Simulation summary

Task: estimate the PBEsol on HSE06 geometries result for the F_O–Mg_In pair in bixbyite indium oxide [Ia-3] (charge +1, spin 1/2, on the In site with 6 O at a mean 2.18 Å, about C1 symmetry, nucleus: In with 6 O at 2.14 to 2.19 Å, 2.19 Å from the atom with the most spin) (remark: the isotropic part lacks core polarization).
Answer: A_iso(¹¹⁵In) -113 MHz and ¹¹⁵In dipolar hyperfine coupling T (A∥ = A_iso + 2T) -2.20 MHz

Task: estimate the PBEsol on HSE06 geometries result for an Ir_Ga center in InGaZnO4 (IGZO) [P2/m] (Ga and Zn ordered in rows, charge +3, spin 1/2, about Cs symmetry, nucleus: In with 6 O at 2.12 to 2.31 Å, 3.71 Å from the atom with the most spin, mean of 2 alike) (remark: the isotropic part lacks core polarization).
Answer: A_iso(¹¹⁵In) -17.7 MHz and ¹¹⁵In dipolar hyperfine coupling T (A∥ = A_iso + 2T) 2.68 MHz